Computed values

According to r²SCAN+U+rVV10, CrRe2O8 [C2/m, no. 12] has an average partial charge on chromium by Bader partitioning of 1.80 e, an average partial charge on rhenium by Bader partitioning of 2.93 e and an average partial charge on oxygen by Bader partitioning of -0.96 e.

At the r²SCAN+rVV10 level, Rb3N2F9 [P321] shows an average partial charge on rubidium by Bader partitioning of 0.89 e, an average partial charge on nitrogen by Bader partitioning of 0.93 e and an average partial charge on fluorine by Bader partitioning of -0.50 e.

At the DFT (r2SCAN) level, La6Au5In [Immm, no. 71] shows an average partial charge on lanthanum by Bader partitioning of 1.44 e, an average partial charge on gold by Bader partitioning of -1.54 e and an average partial charge on indium by Bader partitioning of -0.94 e.

According to DFT (r2SCAN), LiEu4Ti3O12 [P-1, no. 2] has an average partial charge on lithium by Bader partitioning of 0.90 e, an average partial charge on europium by Bader partitioning of 2.00 e, an average partial charge on titanium by Bader partitioning of 2.31 e and an average partial charge on oxygen by Bader partitioning of -1.32 e.

At the r²SCAN+U level, GdNi2O4 [C2/c, no. 15] shows an average partial charge on gadolinium by Bader partitioning of 2.19 e, an average partial charge on nickel by Bader partitioning of 1.29 e and an average partial charge on oxygen by Bader partitioning of -1.19 e.

According to DFT (r2SCAN), Sr4IrZn3 [Pmm2, no. 25] has an average partial charge on strontium by Bader partitioning of 1.24 e, an average partial charge on iridium by Bader partitioning of -1.97 e and an average partial charge on zinc by Bader partitioning of -1.00 e.

According to DFT (r2SCAN), Ca2NiZn2 [Ibam, no. 72] has an average partial charge on calcium by Bader partitioning of 1.36 e, an average partial charge on nickel by Bader partitioning of -0.79 e and an average partial charge on zinc by Bader partitioning of -0.96 e.

According to DFT (r2SCAN), NbWNi6 [Pmm2] has an average partial charge on niobium by Bader partitioning of 1.30 e, an average partial charge on tungsten by Bader partitioning of 0.82 e and an average partial charge on nickel by Bader partitioning of -0.35 e.

At the DFT (r2SCAN) level, YMn4Al8 [I4/mmm, no. 139] shows an average partial charge on yttrium by Bader partitioning of 1.57 e, an average partial charge on manganese by Bader partitioning of -1.19 e and an average partial charge on aluminum by Bader partitioning of 0.40 e.

At the DFT (r2SCAN) level, La8CoRuIr2 [P2/m] shows an average partial charge on lanthanum by Bader partitioning of 1.03 e, an average partial charge on cobalt by Bader partitioning of -1.79 e, an average partial charge on ruthenium by Bader partitioning of -2.08 e and an average partial charge on iridium by Bader partitioning of -2.21 e.

At the r²SCAN+rVV10 level, VF5 [P212121, no. 19] shows an average partial charge on vanadium by Bader partitioning of 2.61 e and an average partial charge on fluorine by Bader partitioning of -0.52 e.

According to r²SCAN+U, MgCo2(PO4)2 [C2/c] has an average partial charge on magnesium by Bader partitioning of 1.79 e, an average partial charge on cobalt by Bader partitioning of 1.44 e, an average partial charge on phosphorus by Bader partitioning of 3.88 e and an average partial charge on oxygen by Bader partitioning of -1.56 e.